{"compound": "BaAgTeF", "space_group": "P4/mmm", "system": "interstitial H", "method": "the study of a defect (r2SCAN+rVV10, against HSE06's band edges)", "defect formation energy of interstitial hydrogen in the +1 charge state for E_F at the top of the valence band [eV]": 1.12, "formation energy of the defect with the Fermi level at mid-gap, under growth conditions that favour it [eV]": 1.50}
{"compound": "monoclinic V3GaO9", "space_group": "C2/c", "method": "HSE06 hybrid DFT", "theoretical minimum direct band gap [eV]": 3.99}
{"compound": "hexagonal TaS", "space_group": "P-6m2", "method": "r2SCAN meta-GGA", "net spin moment [μB/atom]": 0.00}
{"compound": "orthorhombic Zn2I2BrCl", "space_group": "Cmc21", "system": "(010) facet", "method": "r2SCAN meta-GGA", "surface energy σ [J m⁻²]": 0.02}
{"compound": "orthorhombic HfCrCuS4", "space_group": "Imma", "method": "HSE06 hybrid DFT", "theoretical minimum direct band gap [eV]": 1.11, "theoretical band gap including spin-orbit coupling [eV]": 1.11}
{"compound": "Ba2ZrSe2S2", "space_group": "I4/mmm", "method": "r2SCAN meta-GGA", "V/N [Å^3/atom]": 29.3}
{"compound": "triclinic In2Be15Ge15N32", "space_group": "P1", "method": "DFT (PBEsol)", "crystallographic density D_x [g/cc]": 5.17, "E_compound − E_competing phases [meV atom⁻¹]": 43}
{"compound": "monoclinic ScMg16BiO19", "space_group": "P21/m", "method": "r2SCAN+U", "ΔH_f [eV per atom]": -2.96}